Computed values

HSE06 hybrid DFT gives a neutral N-on-C antisite in Ti2Nb3CN4 (P-6m2) (40-atom cell) a density of states N(E) averaged over approximately EF ± 0.4 eV of 0.305 states/eV per atom. HISS gives a Cu-for-Ga substitution in Ba₃Ga₂Si₄ (C2/m) (1 out of 6) a density of states N(E) averaged over approximately EF ± 0.4 eV of 0.328 states/eV per atom.